| Formula | Case | Functional | Remark | Core-level C 1s binding-energy shift (relative to C bonded to 2 H, C and Al in gaseous AlEt3) [eV] | Initial-state part of the C 1s shift (relative to C bonded to 2 H, C and Al in gaseous AlEt3) [eV] | Final-state (screening) part of the C 1s shift (relative to C bonded to 2 H, C and Al in gaseous AlEt3) [eV] |
|---|---|---|---|---|---|---|
| α-cristobalite SiO2(101) with 4.9 single silanols per nm² | C atom (bonded to 2 H, C and Al; one of 3 alike) of intact adsorbed AlEt3, coverage 0.61 per nm² | r²SCAN ΔSCF on r²SCAN+rVV10 geometries | not checked against measurements | -0.90 | -0.38 | -0.52 |